Calculated properties

U₄TiO₄Se₄ in C2/m, no. 12; r2SCAN; calculated fundamental gap including spin–orbit effects: 0.00 eV
Ca₂Pt₄SnSi₃ in P4̄m2, no. 115; r2SCAN; Im ε_inter at ħω = 0.5 eV: 62; Im ε_inter at ħω = 0.75 eV: 47; Im ε_inter at ħω = 1 eV: 42; Im ε_inter at ħω = 1.25 eV: 30; Im ε_inter at ħω = 1.5 eV: 21; Im ε_inter at ħω = 2 eV: 15
SrAu in Cmcm, no. 63; r2SCAN; reflectance at 450 nm: 33 %; reflectance at 550 nm: 44 %; reflectance at 633 nm: 57 %; reflectance at 650 nm: 59 %
Sc2Ga3Al in Fmmm; r2SCAN; plasma energy: 4.26 eV; RMS Fermi velocity: 5.57 ×10⁵ m/s; electrical resistivity times electron MFP: 16.7 ×10⁻¹⁶ Ω m²; min. plasma freq.: 3.66 eV; ωp,max: 5.12 eV; resistivity × MFP along the best axis: 12.4 ×10⁻¹⁶ Ω m²